Calculated properties

Si0.5Ge0.5(100)-(2×1), with one H on each dimer atom, etch step F2(g) → F (on the site's neighbour Si) + F (on the site's own Si), with the surface's Si-Si (the named bond) parted (the first reaction of F2 near the Si-Si back bond of (*GeH)(*Si)2SiH), near the site: one Si that starts bonded to Si at 2.35, Si at 2.36, Si at 2.40 and Ge at 2.41 Å, 1.22 nm² cell
functional: r2SCAN+rVV10
remark: one random arrangement of the alloy
zero-point correction to the reaction energy (from the separated reactants to the product): 0.08 eV

amorphous In-Ga-Zn oxide (In:Ga:Zn = 2:1:1), O atom (bonded to 4 In; 2.38 Å from the defect) at an O vacancy holding one H (charge +1; as H on metal; the missing O was bonded to 3 In; nearest metals In at 1.9 Å, In at 2.1 Å, In at 2.3 Å, In at 3.1 Å and Ga at 3.3 Å)
functional: r2SCAN meta-GGA
remark: not checked against measurements; a learned potential made the glass; without the cell's charged background, about 0.2 eV higher per unit of positive charge; with the core hole its sign may differ
initial-state O 1s binding-energy shift (relative to its element's mean in the defect-free film): 0.38 eV
initial-state O 1s binding-energy shift (relative to the same atom without the defect): 0.69 eV

amorphous InGaZnO4 capped with amorphous Al2O3, added N atom (bonded to 1 Ga at 1.93 Å, 1 Al at 1.95 Å and 2 In at 2.14 to 2.29 Å; 0.6 Å into the amorphous InGaZnO4 from the interface) at an O vacancy with 2 N in place of 2 O beside it (charge 0; 0.6 Å into the amorphous InGaZnO4 from the interface) in a stack
functional: r2SCAN ΔSCF on HSE06 geometries
remark: atoms' shifts narrowly missed their lab check; one small model of the interface; includes a wider rearrangement of the stack
core-level N 1s binding energy (from the valence band maximum of amorphous InGaZnO4, calibrated to one measured line): 394.45 eV

W (tungsten) [Pm-3n], lithium impurity atoms dissolved
functional: PBEsol on r2SCAN geometries
remark: the same calculation in r2SCAN missed its lab check on differences between solutes
equilibrium activation energy of diffusion by vacancies, from its most stable site: 6.04 eV

hydroxylated α-cristobalite SiO2(101) (single silanols, 4.9 OH/nm²), band of the rock of CH3 bonded to N (mixed with the antisymmetric deformation of CH3 bonded to N; Si-N stretch of N bonded to two C and Si; the highest in wavenumber of 4 such; one mode per cell) at the reacting site after the step O-SiMe3* + SiH(NMe2)3 → O-SiH(NMe2)2* + SiMe3(NMe2) (earlier: SiMe3(NMe2) binds at O-H and loses NMe2 as HNMe2), 1.6 nm² cell
functional: GGA-PBEsol
remark: not checked against measurements; the product may have lower forms
infrared intensity (per cell, field normal to the surface): 14 km/mol

N vacancy with added F near the Al2SiO5/GaN(0001) interface, 0.8 Å into the GaN from interface 2, the N face, (000-1), of GaN against Al2SiO5
functional: r2SCAN meta-GGA
remark: one site in one model; shallow levels aren't counted; includes a wider rearrangement of the stack; its depth differs with its charge
stable charge with the Fermi level at the VBM of GaN: 2 e
stable charge with the Fermi level at the CBM of GaN: 0.00 e

Ru(0001)-(2×2) with 0.25 ML of O in hcp sites, surface Ru atom (bonded to H and 9 Ru; 1.2 Å below the adsorbate-free surface's top heavy atom; one of 3 alike) beside intact adsorbed Hf(NEt2)4, coverage 0.57 per nm²
functional: r2SCAN on r2SCAN+rVV10 geometries
Bader charge of Ru (ground state): 0.01 e
Bader charge of Ru (with the core hole, counting its charge): -0.28 e

monoclinic hafnium oxide [P21/c], complex formed by an interstitial H atom and substitutional W on the Hf site (H_{i}–W_{Hf}), charge 0, C1 symmetry, local vibrational mode: the highest of 3, mainly a stretch of W-H
functional: r2SCAN meta-GGA
harmonic wavenumber: 2157 cm-1
harmonic wavenumber (D in place of the defect's H): 1531 cm-1